Task: estimate the BLYP result for Sn3Ge5S8 (Cm) (Cm order with 38% unlike pairs) (remark: doubtful: it includes the strain energy of another functional's geometry).
Answer: formation energy from the elements -0.28 eV/atom

Task: estimate the MACE-MPA-0 (machine-learned potential) result for PtAu5 (P2/m, monoclinic).
Answer: formation energy from the elements 0.02 eV/atom

Task: estimate the MS0 result for Hf3FeIr2 (P4/mmm, tetragonal) (remark: doubtful: it includes the strain energy of another functional's geometry).
Answer: formation energy from the elements -0.75 eV/atom

Q: What does DFT (LDA) give for Ca2TiO4 (I4/mmm, tetragonal) (remark: doubtful: it includes the strain energy of another functional's geometry)?
A: The formation energy from the elements is -3.42 eV/atom.